DFT results

trigonal ordered InSe0.5S0.5 (P-3m1), two-dimensional crystal, number of layers: 2 by PBE+D3(BJ) => mean electron mass 0.17 electron masses
orthorhombic N2 S1 Ti2 (Cmc2_1) by PBEsol+U => mean electron mass 0.89 electron masses
rhombohedral Bi1 Ge1 Sb1 Te4 (R3m) by r²SCAN+rVV10 (remark: doubtful: the gap is so narrow that the bands may be inverted) => mean electron mass 0.17 electron masses
tetragonal ordered Sc0.8In0.2N (I4/m) by PBE => mean electron mass 0.56 electron masses
trigonal Ge2 Sb2 Se5 (P-3m1) by r²SCAN+rVV10 => mean electron mass 0.16 electron masses
Mg3CdS4 (Pm-3m) by r2SCAN => mean electron mass 0.22 electron masses
monoclinic Ge1 O8 Si2 Sn1 (P2/m) by PBEsol => mean electron mass 0.30 electron masses
2H-MoTe2 (P63/mmc), sheet, 3 layers by r2SCAN (remark: doubtful) => mean electron mass 0.54 electron masses
monoclinic Cd1 Mg6 O8 Zn1 (Cm) by PBEsol => mean electron mass 0.29 electron masses
rhombohedral Mo1 O11 Ta1 V1 W1 (R3m) by PBE+D3(BJ) => mean electron mass 0.82 electron masses
monoclinic Al2 Ga4 S3 Se3 (Cm) by r²SCAN+rVV10 (remark: doubtful) => mean electron mass 0.45 electron masses
monoclinic ordered Ta0.25Nb0.75N (C2) by PBEsol (remark: doubtful) => mean electron mass 0.50 electron masses
rhombohedral Ga1 O8 Sc3 Zn2 (R-3m) by r²SCAN+D3(BJ) => mean electron mass 0.35 electron masses
orthorhombic ordered W0.5Mo0.5Se2 (Pmma), two-dimensional crystal, 1L nanosheet by PBE+D3(BJ) (remark: doubtful) => mean electron mass 0.68 electron masses
monoclinic Mn2 Nb1 O7 V1 (Cm) by r²SCAN+rVV10 => mean electron mass 2.32 electron masses
monoclinic Bi1 Sb1 Se2 Te1 (C2/m) by PBE+D3(BJ) (remark: doubtful: the gap is so narrow that the bands may be inverted) => mean electron mass 0.11 electron masses
orthorhombic Li3 Nb1 S2 Te2 (Cmm2) by TPSS => mean electron mass 1.57 electron masses
PbO (Pmn21), sheet, 4 layers by LDA (remark: doubtful) => mean electron mass 0.26 electron masses
rhombohedral As3 Sb1 Sc4 Se8 Te4 (R3m) by r²SCAN+D3(BJ) => mean electron mass 0.26 electron masses
monoclinic Hf1 Pt1 S4 (P2/m), two-dimensional crystal, 1L nanosheet by PBE+D3(BJ) (remark: doubtful: the cell's symmetry or starting geometry may have kept it from a lower structure) => mean electron mass 0.39 electron masses
monoclinic Cl5 Cu2 Li3 (C2/m) by PBE => mean electron mass 0.54 electron masses
rhombohedral In1 Sb1 Se3 (R3m), two-dimensional crystal, number of layers: 2 by LDA => mean electron mass 0.16 electron masses
rhombohedral As1 B12 P1 (R3m) by r²SCAN+D4 => mean electron mass 0.35 electron masses
rhombohedral Ag1 F4 Y1 (R-3m) by PBE => mean electron mass 0.62 electron masses
orthorhombic Al1 In1 N4 Sc2 (Pmm2) by PBE => mean electron mass 0.54 electron masses
monoclinic Hf1 S6 Se2 Zr3 (C2) by r2SCAN => mean electron mass 0.23 electron masses
monoclinic ordered Sn0.5Ge0.5S2 (P2/m) by LDA (VWN) (remark: doubtful) => mean electron mass 0.48 electron masses
AgBiCrMoO8 (I-4) by PBEsol => mean electron mass 1.65 electron masses
tetragonal Cd1 Cl8 Li4 Na2 (I4/mmm) by PBE => mean electron mass 0.51 electron masses
trigonal As1 Ca1 O6 Sb1 (P312) by r²SCAN+D3(BJ) => mean electron mass 0.43 electron masses
rhombohedral Ge1 O6 Sn2 Zn1 (R3) by PBEsol => mean electron mass 1.23 electron masses
monoclinic Cd5 Hg1 S3 Se2 Te1 (Pm) by mBJ => mean electron mass 0.18 electron masses